First-principles data

Ti-doped polar orthorhombic Hf0.5Zr0.5O2 (Pca2₁) with Ti on 12.5% of cation sites, biaxially strained (+2%) (111) film, one Hf14Zr14Ti4O64 special quasi-random supercell, monodomain state, direction 1 the long axis and direction 3 the polar axis, with P measured from fluorite | r2SCAN+rVV10 (remark: not checked against measurements) | C44 79 GPa | C55 29 GPa | C66 95 GPa
m-hafnium(IV) oxide, Va_O-Sc_Hf associate, charge +2, spin 1/2, on the O site with 3 Hf at a mean 2.08 Å, about C1 symmetry, nucleus: O with 2 Hf at 2.04 to 2.16 Å and 1 Sc at 2.10 Å, 2.53 Å from the atom with the most spin | HSE06 hybrid DFT | a_iso(¹⁷O) -20.9 MHz | anisotropic ¹⁷O hyperfine coupling constant b (A∥ = a + 2b) -18.3 MHz | ¹⁷O CQ 1.83 MHz | nuclear quadrupole coupling asymmetry η 0.13 | Voronoi spin population of the atom 0.107 electrons | PAW-sphere s spin population of the atom 0.003 electrons